| Formula | Space group | System | Functional | Mean density of states in a window of roughly ±0.4 eV centred on EF [states/eV per atom] |
|---|---|---|---|---|
| Ta2Co | I4/mcm | W substituting for Ta, 1 in 16 | DFT-PBEsol | 0.905 |